Computed values

crystal	space group	system	theory	remark	result	observed
Hf$_6$Se$_5$S	P$\bar{6}$2m	-	r²SCAN	-	formation energy per atom -1.25 eV per atom	-
MnZnSe$_2$	R$\bar{3}$m	-	PBEsol	not the ground state	bulk modulus B 67 GPa	Zn0.5Mn0.5Se (alloy): bulk modulus = 55 GPa (ultrasonic)
GaSbO$_4$	C2/m	-	SCAN+rVV10	-	electron effective mass 0.25 m0	-
ordered Mg$_{0.25}$Zn$_{0.75}$S$_{0.75}$Te$_{0.25}$	P3m1	-	PBEsol+D3(BJ)	doubtful: it includes the strain energy of another functional's geometry	formation energy per atom -0.75 eV per atom	-
ordered Mg$_{0.75}$Zn$_{0.25}$Te	P$\bar{4}$3m	+4.5% biaxial strain in the (111) plane	PET-OMAD-S (machine-learned potential)	-	volume 33.7 Å^3/atom	-
Pd2Si3	P63/mmc	+1.2% uniaxial strain along [0001]	PET-OMat-S (machine-learned potential)	-	volume 16.2 Å^3/atom	-
TaHfSe$_4$	P2/m	-	HSE06+D3(BJ)	-	calculated electronic band gap 0.00 eV	-
cubic TiS$_2$	Fd$\bar{3}$m	-	r²SCAN	-	formation energy per atom -1.50 eV per atom	TiS2 (A (low-temperature solid), P-3m1): formation enthalpy = -407.1 kJ/mol (298 K)